Computed values

r2SCAN+rVV10 gives the etch step (*Ge)2(*GeF)GeF + Cl2(g) → (*Ge)2GeClF + *GeClF (Cl2 breaking the Ge-Ge dimer bond) on fluorine-passivated Ge(100)-2×1 surface with one fluorine atom on each dimer atom (1.28 nm² supercell) a zero-point vibrational energy (ZPVE) correction to the pre-reaction adsorption energy of 0.02 eV and a change in zero-point energy from the separated reactants to the product of 0.03 eV. r2SCAN+rVV10 gives the etch step SOCl2(g) → Cl (on 2 Hf) + SOCl (on 2 Hf and 1 O), with the surface's Hf-O parted (SOCl2 breaking its S-Cl bond) on pristine monoclinic HfO2(001) (surface unit cell of 1.06 nm²) (remark: the surface is metastable, as it has a lower form) a ΔZPE_ads (before reaction) of 0.04 eV and a zero-point vibrational energy correction to the reaction energy, separated reactants to product of 0.07 eV. r2SCAN+rVV10 predicts that the reaction O-H* + GaMe2(OiPr) → O-GaMe(OiPr)* + CH4 (first ligand exchange) on hydroxylated β-Ga2O3(010) with a terminal-OH coverage of 5.8 per nm² and a bridging-OH coverage of 5.8 per nm² (surface cell area 1.37 nm²) has a zero-point vibrational energy (ZPVE) correction to the adsorption energy of the reactant before it reacts of 0.07 eV.